Ge2S2SeTe (Pm), +1% biaxial strain in the (100) plane by r2SCAN+D3(BJ) → cell volume per atom 23 Å^3/atom
CaCuO2 (Cmmm) by r2SCAN+D3(BJ) → cell volume per atom 12 Å^3/atom
BaPbHf2O6 (Pmm2) by r2SCAN → cell volume per atom 14 Å^3/atom
RuCoNi2 (Imm2), ε_[001] = -0.75%, uniaxial by PBEsol → theoretical band-gap energy 0.0 eV
ordered Mg0.75Zn0.25O (Cmmm), lattice fixed to that of Mg3MnO4 by HSE06+BSE → index of refraction n at a wavelength of 589 nm accounting for electron-hole attraction 1.876
SrTiH4 (R-3m) by PET-MAD-S 1.6 (machine-learned potential) → ΔH_f -0.3 eV atom⁻¹
MoPF6 (R-3) by r2SCAN50 → theoretical band-gap energy 7.2 eV
Pt2Cu2Zn (R-3m) by WC (remark: doubtful: it includes the strain energy of another functional's geometry) → ΔH_f -0.1 eV atom⁻¹
Ni4Ru5Cu (P4/mmm) by HSE06 → density of states N(E) averaged over approximately E_F ± 0.2 eV 0.725 states/eV per atom
Sr2OTe (P4/nmm), at p = 8 GPa by PBEsol → hole conductivity effective mass (directional harmonic mean) 0.567 m0, median optical transition energy E_med 5.691 eV
Ti6C3S2 (C2/m) by PBEsol → cell volume per atom 13 Å^3/atom
CuSO4 (C2/c) by WC → theoretical band-gap energy 0.4 eV
C12H16Cl4N2O6Pt (P-1), at p = 4 GPa by rVV10 (remark: without LO-TO splitting) → maximum zone-center phonon frequency (no LO-TO splitting) 3518 cm^-1
TiO2(B), uniaxial ε_[100] = +1%, ε_⊥ = 0 by CHGNet 0.3.0 (machine-learned potential) → total energy per atom referenced to zero strain 0.916 meV/atom, uniaxial tensile stress (negative in compression) 2.338 GPa
Ti2RuNiBi2 (I-42d) by PBEsol → cell volume per atom 19 Å^3/atom
GeIBr (C2/m) by rev-vdW-DF2 → cell volume per atom 33 Å^3/atom
Sc4Ti2N (I4/mmm) by TPSS → density of states N(E) averaged over approximately E_F ± 0.2 eV 1.359 states/eV per atom, spin polarisation in the vicinity of the Fermi level -1.43 %, maximum site-projected spin moment 1.282 Bohr magnetons
Ag6SbPTe6 (R3m) by r2SCAN (remark: doubtful) → electron effective mass m* 0.51 m0
Nb4GaC2Sb (P-6m2), at p = 3 GPa by r2SCAN → cell volume per atom 15 Å^3/atom
CuNi4In (P-6m2) by PBEsol → density of states N(E) averaged over approximately E_F ± 0.2 eV 0.825 states/eV per atom
SrAuIn2Ge (I4mm) by PBEsol → cell volume per atom 24 Å^3/atom
Ba2MnB2O6 (C2/m), spins alternating (001) planes by HSE06 → theoretical band-gap energy 4.9 eV
Sn4H8N2S2 (C2/c) by r2SCAN+rVV10 → lattice constant a 14.28 Å, lattice constant b 5.548 Å, c-axis lattice parameter 13.35 Å, density 3.656 g/cc, mean nearest-neighbour distance 1.769 Å, conventional unit-cell parameter β 98.90 deg
BaPbTi2O6 (Pmm2) by PBEsol → cell volume per atom 12 Å^3/atom
CrCo4Ga3 (Pmmm) by PBEsol → magnetic moment 0.4 μ_B/atom; vs experimental value: CoCr0.25Ga0.75 (alloy): saturation moment per atom = 0.35 μB (0 K, quenched, bulk magnetic measurements)
Nb2MoS8 (C2/m) by HSE06 → theoretical band-gap energy 0.0 eV
C6H4Br2O2S (Pc), (001) biaxial strain, ε = +2% by r2SCAN+D3(BJ) → cell volume per atom 14 Å^3/atom
RuB (P-6m2), ε_[11-20] = +0.8%, uniaxial by r2SCAN → cell volume per atom 10 Å^3/atom
Pb5GeO8 (P-1) by rev-vdW-DF2 → cell volume per atom 16 Å^3/atom
ScAl6GaN8 (P3m1), uniaxial ε_[0001] = +3.6%, ε_⊥ = 0 by PBEsol → theoretical band-gap energy 2.4 eV
Ga2Al6P6BiSb (Cm), at p = 0.5 GPa by r2SCAN → theoretical band-gap energy 0.0 eV
Ba2CoB2O6 (R-3m), +2.4% biaxial strain in the (0001) plane by PBEsol → cell volume per atom 12 Å^3/atom